DFT results

[DFT (r2SCAN)] Cu (Fm-3m), ordered W-for-Cu substitution (1 per 16 Cu sites), charge-neutral Cu15W supercell (Im-3m) under uniaxial tensile stress along [110]: interatomic distance for the most elongated Cu–Cu neighbor pair under 7.5% tensile strain = 2.773 Å, interatomic distance for the most elongated Cu–Cu neighbor pair under 8.1% tensile strain = 2.793 Å, interatomic distance for the most elongated Cu–Cu neighbor pair under 8.8% tensile strain = 2.813 Å, interatomic distance for the most elongated Cu–Cu neighbor pair under 10% tensile strain = 2.851 Å